V₂W₇ (P-3m1), tungsten-site rhenium (next to 1 V and 7 W), 1 in 28 / mBEEF / N(E) within ~0.4 eV of EF 0.429 states/eV per atom
CaLaCo₄ (F-43m), neutral lanthanum monovacancy, 24-atom cell / r2SCAN+rVV10 / N(E) within ~0.4 eV of EF 0.790 states/eV per atom / degree of spin polarisation around EF -61.62 % / net spin magnetic moment per cell 21.16 μB / highest spin moment of any atom 1.804 μB
MnAl₆ (Cmcm), aluminum-site nickel (site 1 of 3), 1 in 24 / GGA-PBEsol / N(E) within ~0.4 eV of EF 0.477 states/eV per atom
TiTa₄ (R-3m) / r²SCAN / N(E) within ~0.4 eV of EF 1.416 states/eV per atom
YOs2Si2 (I4/mmm), neutral Os interstitial, 25-atom cell / GGA-PBEsol / N(E) within ~0.4 eV of EF 0.550 states/eV per atom
MgCo3O6 (C2/m) / r²SCAN / N(E) within ~0.4 eV of EF 0.487 states/eV per atom / degree of spin polarisation around EF -62.54 % / highest spin moment of any atom 0.269 μB
Sc₂IrAg (Fm-3m), neutral silver-on-scandium antisite defect, 32-atom cell / GGA-PBEsol / N(E) within ~0.4 eV of EF 0.594 states/eV per atom
Zr2Pd3PtSi4 (C222) / LDA / N(E) within ~0.4 eV of EF 0.522 states/eV per atom
Hf₃Zr₃TiN₈ (R-3m), neutral titanium-on-hafnium antisite defect, 30-atom cell / r²SCAN / N(E) within ~0.4 eV of EF 0.251 states/eV per atom
NbW₂ (P2₁/m) / r2SCAN+rVV10 / N(E) within ~0.4 eV of EF 0.443 states/eV per atom
Co3NiAs3S5 (R3), Cr substituting for Co, 1 in 6 / GGA-PBEsol / N(E) within ~0.4 eV of EF 0.411 states/eV per atom
ordered Nb₂WSi₁.₅Ge₀.₅ (Amm2) / rev-vdW-DF2 / N(E) within ~0.4 eV of EF 0.588 states/eV per atom